Calculated properties

## LaAu2ZnSb (space group P4/nmm)
r2SCAN meta-GGA results
remark: doubtful
average DOS within approximately ±0.2 eV of the Fermi level: 0.328 states/eV per atom

## TaW2Al6 (space group C222)
HSE06 hybrid DFT results
average DOS within approximately ±0.2 eV of the Fermi level: 0.459 states/eV per atom

## IrAl8 (space group I4/mmm), 5 GPa
r2SCAN meta-GGA results
average DOS within approximately ±0.2 eV of the Fermi level: 0.403 states/eV per atom

## MnAlB (space group Cmmm), in the MnGaB lattice
DFT (PBEsol) results
average DOS within approximately ±0.2 eV of the Fermi level: 0.494 states/eV per atom

## Ta2B (space group I4/mcm), +1.5% biaxial strain in the (001) plane
rSCAN results
average DOS within approximately ±0.2 eV of the Fermi level: 0.448 states/eV per atom

## Ba2IrO6 (space group Fm-3m), +4.5% equibiaxial strain in (110)
vdW-DF2 results
average DOS within approximately ±0.2 eV of the Fermi level: 0.670 states/eV per atom

## Zr2PdSi2 (space group Immm)
r2SCAN+rVV10 results
average DOS within approximately ±0.2 eV of the Fermi level: 0.568 states/eV per atom

## manganese aluminum (MnAl) (space group P4/mmm), ε_[110] = +1.5%, uniaxial
OFR2 results
remark: doubtful: the cell isn't fully relaxed
average DOS within approximately ±0.2 eV of the Fermi level: 0.495 states/eV per atom
⟨vF⟩: 4.871 10⁵ m/s
spin polarization ratio near the Fermi energy: -37.93 %
largest local magnetic moment (spin contribution): 2.456 μB
E_strained − E_unstrained: -3.093 meV atom⁻¹
tension-positive uniaxial stress: 2.119 GPa
observed: unstrained MnAl (τ, P4/mmm): ordered moment = 1.94 μB (for Mn)

## NbTa2Pt2Al4 (space group C222), 4 GPa
HSE03 results
average DOS within approximately ±0.2 eV of the Fermi level: 0.634 states/eV per atom

## ZrRuZn5 (space group P4/mmm)
DFT-LDA results
average DOS within approximately ±0.2 eV of the Fermi level: 0.660 states/eV per atom

## Ti4HfSiN2 (space group P-6m2)
DFT-LDA results
average DOS within approximately ±0.2 eV of the Fermi level: 0.637 states/eV per atom

## L12 TiRh3
LAK results
average DOS within approximately ±0.2 eV of the Fermi level: 0.881 states/eV per atom
⟨vF⟩: 4.140 10⁵ m/s

## Ta3W2Nb3 (space group Imm2), 4 GPa
DFT (PBEsol) results
average DOS within approximately ±0.2 eV of the Fermi level: 1.008 states/eV per atom

## Fe3Pd3Pt2Ni2 (space group Pm)
mBEEF results
average DOS within approximately ±0.2 eV of the Fermi level: 0.726 states/eV per atom
spin polarization ratio near the Fermi energy: -53.95 %
largest local magnetic moment (spin contribution): 3.253 μB

## Sr2TaO4 (space group I4/mmm), +3% uniaxial strain along [100]
r2SCAN meta-GGA results
average DOS within approximately ±0.2 eV of the Fermi level: 0.349 states/eV per atom
E_strained − E_unstrained: 9.891 meV atom⁻¹
tension-positive uniaxial stress: 7.075 GPa

## Ta3Nb2Rh (space group P4/mmm), -1.5% equibiaxial strain in (001)
r2SCAN meta-GGA results
average DOS within approximately ±0.2 eV of the Fermi level: 0.803 states/eV per atom
E_strained − E_unstrained: 7.811 meV atom⁻¹
average in-plane stress (tensile positive): -4.838 GPa

## RuSi2 (space group P4/mmm)
DFT-LDA results
average DOS within approximately ±0.2 eV of the Fermi level: 0.267 states/eV per atom
⟨vF⟩: 4.234 10⁵ m/s
Hill shear modulus: 104.8 GPa
modulus of elasticity (Hill average): 266.9 GPa
stiffness matrix element C11: 360.0 GPa
stiffness matrix element C12: 82.36 GPa

## beta-zirconium
LAK results
average DOS within approximately ±0.2 eV of the Fermi level: 1.786 states/eV per atom
⟨vF⟩: 4.107 10⁵ m/s

## Cu2CoGaSe4 (space group I-42m)
DFT (PBEsol) results
average DOS within approximately ±0.2 eV of the Fermi level: 0.454 states/eV per atom
spin polarization ratio near the Fermi energy: 21.67 %
largest local magnetic moment (spin contribution): 1.813 μB

## indium(II) telluride (InTe) (space group Pm-3m)
HSE12s results
remark: doubtful: the k-mesh, or the interpolation on it, may be too coarse
average DOS within approximately ±0.2 eV of the Fermi level: 0.495 states/eV per atom

## FePd2Ni (space group P2/m), 8 GPa
DFT (PBEsol) results
average DOS within approximately ±0.2 eV of the Fermi level: 0.955 states/eV per atom
⟨vF⟩: 3.057 10⁵ m/s
spin polarization ratio near the Fermi energy: -69.05 %
largest local magnetic moment (spin contribution): 2.944 μB

## Sc2AsSb (space group R-3m), +1.5% biaxial strain in (10-10), no Poisson relaxation
DFT (PBEsol) results
average DOS within approximately ±0.2 eV of the Fermi level: 0.204 states/eV per atom
⟨vF⟩: 6.430 10⁵ m/s
E_strained − E_unstrained: 5.554 meV atom⁻¹
average in-plane stress (tensile positive): 2.680 GPa

## PtCu5Al (space group R3m)
EV93 results
average DOS within approximately ±0.2 eV of the Fermi level: 0.356 states/eV per atom

## IrRhSi2 (space group P2_1/m), -0.5% equibiaxial strain in (010)
optB88-vdW results
remark: doubtful: the average over energy may be far from the value at the Fermi level itself, and can even change the other way
average DOS within approximately ±0.2 eV of the Fermi level: 0.361 states/eV per atom

## Ta3NbW2Co2 (space group Pmm2)
DFT-LDA results
average DOS within approximately ±0.2 eV of the Fermi level: 0.931 states/eV per atom

## V3GeN (space group Cmcm)
optB86b-vdW results
average DOS within approximately ±0.2 eV of the Fermi level: 0.776 states/eV per atom

## CaNiO2 (space group P4/mmm), 4 GPa
r2SCAN meta-GGA results
remark: doubtful: the average over energy may be far from the value at the Fermi level itself, and can even change the other way
average DOS within approximately ±0.2 eV of the Fermi level: 0.460 states/eV per atom

## B1 uranium monoantimonide
rVV10 results
average DOS within approximately ±0.2 eV of the Fermi level: 2.749 states/eV per atom
⟨vF⟩: 0.876 10⁵ m/s
spin polarization ratio near the Fermi energy: 87.53 %
largest local magnetic moment (spin contribution): 2.471 μB
observed: ordered moment = 2.82 μB (NaCl type, for U, extrapolated to 0 K, neutron diffraction)

## PdAu6In (space group I4/mmm)
HISS+SOC results
average DOS within approximately ±0.2 eV of the Fermi level: 0.232 states/eV per atom

## HfSnSe4 (space group C2/m)
rev-vdW-DF2 results
remark: doubtful
average DOS within approximately ±0.2 eV of the Fermi level: 0.331 states/eV per atom

## Sr4CoAg3 (space group R-3m)
DFT (PBEsol) results
remark: not the ground state
average DOS within approximately ±0.2 eV of the Fermi level: 1.034 states/eV per atom
spin polarization ratio near the Fermi energy: -41.32 %
Hill shear modulus: 16.76 GPa
modulus of elasticity (Hill average): 42.90 GPa
stiffness matrix element C11: 55.04 GPa
stiffness matrix element C12: 22.54 GPa

## PdNb2S6 (space group C2/m), -2% uniaxial strain along [010]
rev-vdW-DF2 results
average DOS within approximately ±0.2 eV of the Fermi level: 0.164 states/eV per atom